Calculated properties

Compound  Case  Functional  Remark  E_des of the gaseous product [eV]
Si(100)-(2×1), with one F on each dimer atom  etch step (*Si)2(*SiF)SiF → the surface without it + SiF2(g) (SiF2 leaving, with its neighbour's F; doped with As; As in place of a subsurface Si, two bonds from the site), 1.18 nm² cell  HSE06-D3(BJ)//r2SCAN+rVV10  r2SCAN+rVV10 missed its lab check on desorption; for the first to leave a perfect terrace; for very heavy doping, and the dopant's effect is uncertain by about 0.1 eV; its electronic state is in doubt  0.36